Calculated properties

* tetragonal Y2HfNbSi2 (P-4m2, tetragonal): PET-OMat-S (machine-learned potential) lowest optical phonon at the zone centre (negative if imaginary) 117.3 cm⁻¹
* tetragonal BaAg2Br8 (I422, tetragonal), uniaxial [110] strain of +2%: r2SCAN meta-GGA (remark: doubtful: it relaxed to a cell whose proportions differ from the given one's by over 8%) volume 34.1 Å³/atom
* orthorhombic GeTe (Cmc2_1, orthorhombic): rev-vdW-DF2 density of states within about 0.2 eV of the Fermi level 0.270 states/eV per atom, mean Fermi velocity 4.599 10⁵ m/s
* monoclinic ThSe2Cl2 (C2/m, monoclinic): rev-vdW-DF2 energy of formation -1.71 eV/atom
* trigonal Cd2ZrN2 (P-3m1, trigonal): SG4 energy of formation -0.55 eV/atom
* Cu2TlAlSe3S (P1): HSEsol volume 22.1 Å³/atom
* orthorhombic La2Ni2Sn (Immm, orthorhombic): DFT (PBEsol) volume 21.4 Å³/atom
* ZnAl2SiN4 (I-42m): HSE06 hybrid DFT calculated smallest direct gap 4.759 eV
* SrCaNBr (R-3m): TASK calculated smallest direct gap 3.300 eV
* tetragonal BaScSiF (P4/nmm, tetragonal): v2-sregTM mean electron mass 2.48 m_e
* cubic pyrochlore Ca2Ta2O7, uniaxial [111] strain of -3%: DFT (PBEsol) energy relative to the unstrained cell 9.954 meV/atom, uniaxial stress, positive in tension -8.259 GPa
* tetragonal PdNi2Ga (P4/mmm, tetragonal), constrained to the PdNi2Al lattice: rMS-RPBEl net moment 0.23 μB/atom
* Sr2Cu3AgTe4 (C222): HSE06 hybrid DFT energy of formation -0.81 eV/atom
* orthorhombic Be2Cd2STe3 (Pmm2, orthorhombic): HISS lowest optical phonon at the zone centre (negative if imaginary) 33.08 cm⁻¹
* trigonal In4Ga2P3As3 (P3m1, trigonal), P = 4 GPa: HSE06 hybrid DFT calculated band gap 1.04 eV
* tetragonal InNi2Ga (P4/mmm, tetragonal): WC energy of formation -0.28 eV/atom